[MS2] AlGaB2N4 (space group P1), P1 order with 58% unlike pairs (remark: doubtful: it includes the strain energy of another functional's geometry): energy per atom referenced to the Cm-ordered phase with 54% unlike pairs = -80.66 meV per atom